DFT results

crystal	symmetry	case	method	remark	result
amorphous multicomponent oxide with In, Ga and Zn cations in a mole ratio of 3:1:2	-	In atom (bonded to 4 O and 1 H; to 5 O without the defect; 1.87 Å from the defect) at an O vacancy holding one H (charge -1; as H on metal; the missing O was bonded to 4 In; nearest metals In at 1.9 Å, In at 2.0 Å, In at 2.3 Å, In at 2.3 Å and Ga at 3.5 Å)	DFT-r2SCAN	not checked against measurements; a learned potential made the glass; metals trap two of the electrons, and in HSE06 such forms are almost never as stable as charge +1; without the cell's charged background, about 0.2 eV higher per unit of positive charge; with the core hole its sign may differ	initial-state chemical shift of the In 1s binding energy from its mean in the defect-free film 0.14 eV; In 1s binding energy shift in the initial-state approximation, relative to the same atom without the defect 0.35 eV
amorphous InGaZnO4 of low density (4.75 g/cm³)	-	Zn atom (bonded to 5 O; to 4 O without the defect; 2.54 Å from the defect) at interstitial H (charge -1; as a hydroxyl; nearest metals Zn at 2.5 Å, Zn at 2.5 Å, Zn at 3.2 Å, Ga at 3.6 Å and In at 3.6 Å)	DFT-r2SCAN	such values missed their lab check; a learned potential made the glass; metals trap two of the electrons, and in HSE06 such forms are almost never as stable as charge +1	⁶⁷Zn C_Q -9.6 MHz; electric field gradient asymmetry parameter 0.69
formation of [MoO(O2)2(OH)]⁻ and H2O from [MoO2(O2)(OH)]⁻ and H2O2 in aqueous media	-	ligand, in any protonation state: peroxide	r2SCAN-D4/SMD//B3LYP-D4 with no outer waters	not checked against measurements, and ωB97M-V/SMD's mean absolute error on binding constants is 8.1 log units	decimal logarithm of the equilibrium constant K at 25 °C 6.3
a bilayer of H-WSTe (S-W-Te from the bottom) on MoSe2 sliding from AbA BaB to AbA CbC stacking	-	sites lettered from the bottom, anions in capitals, strained to a common lattice	rev-vdW-DF2	not checked against measurements; sensitive to the choice of valence shells	layer-layer binding energy in the AbA BaB registry 22.42 meV/Å^2; sliding energy barrier from AbA BaB stacking 20.35 meV per unit cell; area-normalised barrier to interlayer sliding from AbA BaB stacking 2.132 meV/Å^2; sliding barrier height (initial stacking AbA CbC) 9.81 meV per unit cell; peak interlayer shear stress on sliding from AbA BaB stacking 486 MPa
H-terminated Ge(100)-(2×1) (one H per dimer atom)	-	etch step (*Ge)2(*GeH)GeH + MeOH(g) → (*Ge)2(*GeH)Ge(OCH3) + H2(g) (MeOH replacing H), periodic slab with a lateral area of 1.28 nm²	transition-state theory on HSE06-D3(BJ)//r2SCAN+rVV10	r2SCAN+rVV10 missed its lab check on barriers	log10 of the elementary-step rate per free surface site in s⁻¹ from the gas at p = 1 Torr and T = 25 °C -21.7; log10 of the elementary-step rate per free surface site in s⁻¹ from the gas at p = 1 Torr and T = 250 °C -11.6; log10 of the elementary-step rate per free surface site in s⁻¹ from the gas at p = 1 Torr and T = 600 °C -6.0; common logarithm of the rate coefficient in s⁻¹ for crossing the barrier from the adsorbed state at 25 °C -16.4; common logarithm of the rate coefficient in s⁻¹ for crossing the barrier from the adsorbed state at 250 °C -4.5; common logarithm of the rate coefficient in s⁻¹ for crossing the barrier from the adsorbed state at 600 °C 1.8
gas-phase dissociation SnMeF2⁻ → SnMeF⁻ + F	-	-	ωB97M-V//ωB97X-D3(BJ)	not checked against measurements	energy change on dissociation at 0 K 5.54 eV
isolated Sr atom on suspended graphene with a 555-777 reconstructed double vacancy	-	-	HSE06+rVV10 on r2SCAN+rVV10 geometries	the same calculation in r2SCAN+rVV10 missed its lab check	E_sheet + E_free atom − E_sheet+atom at the most stable site 3.35 eV; energy of the transition state for crossing the sheet, with the free atom as zero 6.84 eV; most favorable site energy, adatom on the perfect sheet as reference -2.34 eV; transition-state energy for passing through the sheet, relative to an adatom on the pristine sheet 7.86 eV
splitting of adsorbed Ta(NH2)I3 into adsorbed Ta(NH2)I2 and one iodine adatom on the nitrogen-terminated (10-11) plane of epsilon-phase TaN	-	-	rev-vdW-DF2	further bonds break past the saddle	length of the breaking Ta-I bond in the transition state 3.41 Å; TS imaginary mode frequency with a frozen slab (absolute value) 34 cm⁻¹; net QTAIM charge on the adsorbate in the transition state -0.51 e; ΔZPE‡ (forward) 0.00 eV
(11-27)[1-100] symmetric tilt grain boundary in hcp Zr	-	-	DFT-r2SCAN	not checked against measurements; r2SCAN puts another bulk phase lower; may depend on the cell's size; the boundary is a wide layer	ideal work of separation referenced to relaxed pristine surfaces 3.11 J/m2
rock-salt TiN	#225	Ta_Ti	DFT-PBEsol	not checked against measurements	change in defect formation energy at -1.5% volumetric strain under hydrostatic deformation 81 meV; change in defect formation energy at +1.5% volumetric strain under hydrostatic deformation -76 meV; formation energy shift under -2% in-plane biaxial strain on (001) 196 meV; formation energy shift under +2% in-plane biaxial strain on (001) -144 meV; change in defect formation energy at -1% strain under uniaxial stress along [100] 38 meV; change in defect formation energy at +1% strain under uniaxial stress along [100] -32 meV
atomic O adsorbed on bare diamond(100), with symmetric dimers (2×1)	-	coverage of 0.99 nm⁻²	r2SCAN+rVV10	this method missed its lab check	binding energy to the surface (negative if bound) -5.20 eV; adsorption energy referenced to half a gas-phase O2 molecule -2.36 eV
Sc adatom on a freestanding 2H-WS2 monolayer	-	-	dielectric-dependent range-separated hybrid r2SCAN	a charge is only barely stable	stable defect charge q (E_F = midgap) 1 e; upper end of the range of stable charges 2 e; most negative thermodynamically stable charge -1 e
the reaction CH3CH2CH* → CH3CH2C* + H* on Mo(110)	-	-	rev-vdW-DF2	this method missed its lab check	forward activation barrier from the adsorbed reactant 0.18 eV
reaction Rh(acac)(CO)2(g) + 3 N2O(g) → Rh(s) + 7 CO(g) + 7/2 H2(g) + 3 N2(g)	-	acac: acetylacetonate	ωB97M(2) with measured sublimation enthalpies	the same calculation in ωB97M-V missed its lab check	298 K reaction enthalpy -3.60 eV
c-BP	-	Al_B, neutral point defects, number density 1·10²⁰ cm⁻³	PBEsol (partly with r2SCAN force constants) + T-matrix and Boltzmann transport	the same calculation in r2SCAN missed its lab check	mean phonon-defect scattering rate at 1.5 THz (force-constant perturbation only) 0.049 ns⁻¹; mean phonon-defect scattering rate at 2 THz (force-constant perturbation only) 0.16 ns⁻¹; mean phonon-defect scattering rate at 3 THz (force-constant perturbation only) 0.91 ns⁻¹; mean phonon-defect scattering rate at 4 THz (force-constant perturbation only) 3.6 ns⁻¹; mean phonon-defect scattering rate at 6 THz (force-constant perturbation only) 100 ns⁻¹; mean phonon-defect scattering rate at 8 THz (force-constant perturbation only) 130 ns⁻¹
amorphous SiO2 with 4.1 OH per nm²	-	reaction O-[C4H12NSi]* + Ta(NMe2)5 → O-Ta(NMe2)4* + [C4H12NSi]NMe2 (Ta(NMe2)5 = pentakis(dimethylamido)tantalum) at a full inhibitor layer of bis(dimethylamino)dimethylsilane (bound by SiMe2(NMe2)2 + H* → SiC4H12N* + C2H7N; 2.1 per nm²), 1.45 nm² cell	rev-vdW-DF2//r2SCAN+rVV10	not checked against measurements; a higher saddle may lie on the way; an unconfirmed saddle; one patch of a glass that a learned potential made; the slab has a lower form	transition-state energy relative to the separated reactants 2.62 eV; activation energy E_a referenced to the adsorbed state 3.38 eV
amorphous multicomponent oxide with In, Ga and Zn cations in a mole ratio of 4:2:3	-	Zn atom (bonded to 4 O; 2.45 Å from the defect) at interstitial H (charge -1; as H on metal; nearest metals Zn at 1.7 Å, In at 2.0 Å, Zn at 2.4 Å, Ga at 3.2 Å and In at 3.2 Å)	DFT-r2SCAN	not checked against measurements; a learned potential made the glass; usually not the lowest form at this charge; without the cell's charged background, about 0.2 eV higher per unit of positive charge; with the core hole its sign may differ	initial-state chemical shift of the Zn 1s binding energy from its mean in the defect-free film -0.70 eV; Zn 1s binding energy shift in the initial-state approximation, relative to the same atom without the defect 0.03 eV
free-standing (100) slab of monoclinic (P21/c) Hf0.5Zr0.5O2 with 6 cation layers	-	Hf and Zr on alternating planes, each surface covered with 2 HF per 27 Å² cell	r2SCAN+rVV10	not checked against measurements	cation interlayer distance d_1,2, counted from the surface and averaged over the two sides of the slab 2.257 Å; cation interlayer distance d_2,3, counted from the surface and averaged over the two sides of the slab 2.790 Å; cation interlayer distance d_3,4, counted from the surface and averaged over the two sides of the slab 2.251 Å
β-Si3N4	-	C_Si–Mg_Si pair, charge 0, C1 symmetry, local vibrational mode: the 2nd highest of 4 found about its light atoms	HSE06 at r2SCAN's lattice	further local modes may be missing	harmonic vibrational wavenumber 1243 cm⁻¹
diffusion of the Mo self-interstitial along the (114)[1-10] symmetric tilt grain boundary in C11b MoSi2	-	-	RPBE	not checked against measurements	ΔE_seg (reference: same defect in bulk MoSi2, negative = segregation favored) -5.34 eV
Hf0.5Zr0.5O2 (polar orthorhombic Pca2₁) doped with Er on 6.25% of the cation sublattice and charge-balanced by vacancies on 1.56% of O sites	-	no applied stress, random alloy modelled by one Hf15Zr15Er2O63 SQS, single-domain, axis convention: 1 the longest axis, 3 parallel to P on the fluorite-referenced branch	DFT (LDA)	not checked against measurements	elastic stiffness constant C44 85 GPa; elastic stiffness constant C55 86 GPa; elastic stiffness constant C66 122 GPa
H2SO4-promoted aqueous-phase hydrolysis of the Si-O linkage in the Si(OSiH3)(OH)2-OSiH3 cluster representing SiO2	-	with 3 extra water molecules treated explicitly, 1 mol L⁻¹ preassembled etchant, via an associative pathway	ωB97M-V/C-PCM//B3LYP-D4	this method missed its lab check	ΔG‡(25 °C, largest rise from reactants or any earlier minimum) 72.2 kJ/mol; log10 of the Eyring rate constant per bond (s⁻¹) at 25 °C and 1 M preassociated etchant 0.1
diamond cubic Si	-	N_Si–Va_Si pair, charge 0, spin 1/2, about Cs symmetry, nucleus: Si with 4 Si at 2.36 Å, 5.92 Å from the atom with the most spin, mean of 2 alike	DFT-HSE06	-	atomic spin population (Voronoi partitioning) 0.016 electrons; local s-channel spin population (PAW-sphere projection) 0.001 electrons; p-projected spin magnetization within the atom's PAW sphere 0.006 electrons
amorphous SiBCN containing 8 atomic percent hydrogen (modeled as Si28B24N54C8H10)	-	reaction Si-N + NH3 → Si-NH2 + H-N of one molecule with one Si-N bond, at one 1.71 Å bond picked for a low transition state, with the attacked Si bonded to 2 N and 1 C, and the leaving N to 3 Si at angles of 112° and 114° to the bond, in the product	r2SCAN+rVV10	the glass is a bond-switching model; the attacked bond doesn't fully break	QTAIM charge of the attacked Si center 2.96 e; Bader charge on the leaving N atom -1.98 e; Bader effective charge of the N atom originating from the molecule -1.67 e; partial charge (Bader) on the transferred H 0.43 e